Calculated properties

* periclase (magnesium oxide), nearest-neighbor B_Mg–Na_Mg pair: PBE0 pairing energy (isolated defects minus complex) for (B_Mg-Na_Mg)• formed from B_Mg• + Na_Mg× 0.88 eV, pairing energy (isolated defects minus complex) for (B_Mg-Na_Mg)× formed from B_Mg• + Na_Mg′ 0.83 eV, pairing energy (isolated defects minus complex) for (B_Mg-Na_Mg)′ formed from B_Mg× + Na_Mg′ 0.17 eV, pairing energy (isolated defects minus complex) for (B_Mg-Na_Mg)′′ formed from B_Mg′ + Na_Mg′ -0.03 eV
* corundum (alumina), nearest-neighbor La_Al–H_i pair: HSE06 hybrid DFT pairing energy (isolated defects minus complex) for (La_Al-H_i)•• formed from La_Al• + H_i• 0.11 eV, pairing energy (isolated defects minus complex) for (La_Al-H_i)• formed from La_Al× + H_i• 0.46 eV, pairing energy (isolated defects minus complex) for (La_Al-H_i)′ formed from La_Al× + H_i′ 0.15 eV
* wurtzite gallium nitride (P63mc), nearest-neighbor Si_Ga–N_i pair: HSE06 hybrid DFT pairing energy (isolated defects minus complex) for Fermi level at the valence band maximum -0.83 eV, pairing energy (isolated defects minus complex) for Fermi level in the middle of the gap 0.10 eV, pairing energy (isolated defects minus complex) for Fermi level at the conduction band minimum 1.29 eV, pairing energy (isolated defects minus complex) for neutral pair from neutral constituents 1.89 eV
* diamond cubic silicon, nearest-neighbor B_Si–V_Si pair: HSE06 hybrid DFT pairing energy (isolated defects minus complex) for (B_Si-V_Si)• formed from B_Si′ + V_Si•• 0.86 eV, pairing energy (isolated defects minus complex) for (B_Si-V_Si)× formed from B_Si′ + V_Si• 0.71 eV, pairing energy (isolated defects minus complex) for (B_Si-V_Si)′ formed from B_Si′ + V_Si× 0.11 eV
* HfO2 (Pca21), La on Hf's site next to Si on Hf's site: r2SCAN meta-GGA pairing energy (isolated defects minus complex) for (La_Hf-Si_Hf)× formed from La_Hf′ + Si_Hf• 0.91 eV, pairing energy (isolated defects minus complex) for (La_Hf-Si_Hf)′ formed from La_Hf′ + Si_Hf× 0.70 eV
* zinc-blende SiGe, nearest-neighbor C_Si–Sb_Si pair, ordered alloy structure: HSE06 hybrid DFT (remark: C_Si–Sb_Si(+1) can rearrange into a lower defect; C_Si(0) can rearrange into a lower defect) pairing energy (isolated defects minus complex) for Fermi level at the valence band maximum 0.08 eV, pairing energy (isolated defects minus complex) for Fermi level in the middle of the gap 0.08 eV, pairing energy (isolated defects minus complex) for Fermi level at the conduction band minimum 0.08 eV, pairing energy (isolated defects minus complex) for neutral pair from neutral constituents 0.08 eV
* HfZrO4 (Pc), Ta on Hf's site next to interstitial H, an ordered alloy: r2SCAN meta-GGA pairing energy (isolated defects minus complex) for (Ta_Hf-H_i)•• formed from Ta_Hf• + H_i• -0.13 eV, pairing energy (isolated defects minus complex) for (Ta_Hf-H_i)× formed from Ta_Hf• + H_i′ 0.33 eV, pairing energy (isolated defects minus complex) for (Ta_Hf-H_i)′ formed from Ta_Hf× + H_i′ 0.26 eV, pairing energy (isolated defects minus complex) for (Ta_Hf-H_i)′′ formed from Ta_Hf′ + H_i′ 0.39 eV
* IGZO (P2/m), nearest-neighbor Al_Zn–F_i pair, ordered alloy structure: HSE06 hybrid DFT (remark: F_i can rearrange into a lower defect) pairing energy (isolated defects minus complex) for (Al_Zn-F_i)× formed from Al_Zn• + F_i′ 0.75 eV
* monoclinic zirconia, nearest-neighbor Si_Zr–Ta_Zr pair: PBE0 (remark: some electrons of Si_Zr–Ta_Zr(-2) may be the host's own; some electrons of Si_Zr(-2) may be the host's own) pairing energy (isolated defects minus complex) for (Si_Zr-Ta_Zr)′′ formed from Si_Zr′′ + Ta_Zr× 0.11 eV
* wurtzite aluminum nitride (P63mc), nearest-neighbor B_Al–Li_Al pair: HSE06 hybrid DFT pairing energy (isolated defects minus complex) for (B_Al-Li_Al)× formed from B_Al× + Li_Al× 0.52 eV, pairing energy (isolated defects minus complex) for (B_Al-Li_Al)′ formed from B_Al× + Li_Al′ 0.45 eV, pairing energy (isolated defects minus complex) for (B_Al-Li_Al)′′ formed from B_Al× + Li_Al′′ 0.18 eV
* beta-Ga2O3 (C2/m), C on O's site next to Mg on Ga's site: HSE06 hybrid DFT (remark: C_O–Mg_Ga(+5) has rearranged away from the named sites; C_O–Mg_Ga(+5) may not be converged; the host may rearrange around C_O–Mg_Ga(+5); C_O(+5) may not be converged) pairing energy (isolated defects minus complex) for Fermi level at the host's own trapped hole's level 3.80 eV
* diamond-cubic germanium (Fd-3m), nearest-neighbor B_Ge–S_Ge pair: HSE06 hybrid DFT pairing energy (isolated defects minus complex) for (B_Ge-S_Ge)• formed from B_Ge′ + S_Ge•• 0.32 eV, pairing energy (isolated defects minus complex) for (B_Ge-S_Ge)× formed from B_Ge′ + S_Ge• 0.20 eV